DFT results

FeB-type hafnium monosilicide by DFT (PBEsol) -> electronic DOS in a window of about ±0.4 eV centered on the Fermi energy 0.275 states/eV per atom
Sr4InGa5Si2 (Imm2) by optB88-vdW -> electronic DOS in a window of about ±0.4 eV centered on the Fermi energy 0.390 states/eV per atom
W3NbSi8 (No. 123) by HSE06 hybrid DFT -> electronic DOS in a window of about ±0.4 eV centered on the Fermi energy 0.152 states/eV per atom
SrFe2PAs (No. 107) by r2SCAN meta-GGA -> electronic DOS in a window of about ±0.4 eV centered on the Fermi energy 0.622 states/eV per atom